When a free-standing 0.85 nm diameter [2-1-10] nanowire of WC [P-6m2] (16 atoms per repeat, as W8C8, in a competing spin state with moments of up to 0.22 μB that sum to 0.18 μB) is calculated with DFT (r2SCAN) (remark: magnetic here, unlike the bulk, perhaps spuriously; functionals differ widely on its moments; its moments gain little, and may vanish with more k-points), the ΔE per 16-atom cell with respect to the magnetic configuration with moments of up to 0.21 μB totalling 0.31 μB is -0.003 eV.